DFT results

AM05 predicts that orthorhombic MgZn2Te3 (110) (#20) (slab thickness = 11.8 Å) (remark: doubtful: it includes the strain energy of another functional's geometry) has a surface energy per unit area of 0.40 J m-2.
PBEsol predicts that tetragonal Sr2Ag (101) (#140) (slab thickness = 13.2 Å) has a surface energy per unit area of 0.46 J m-2.